HSE predicts that chromium at an interstitial site (Crᵢ) in diamond cubic silicon in Fd3̄m (ground-state structure at each charge state q) has an isotropic principal value of the elastic dipole (positive if it expands the crystal) (charge +1, Fermi level at the valence band top) of 5.4 eV.
r²SCAN with semicore states predicts that an O atom (bonded to 2 In and 1 Zn at 1.98 to 2.14 Å) in amorphous InGaZnO₄ (defect-free, melt-quenched sample 1) (remark: such values missed their lab check; a learned potential made the glass) has a quadrupole coupling C_Q of ¹⁷O of 3.68 MHz.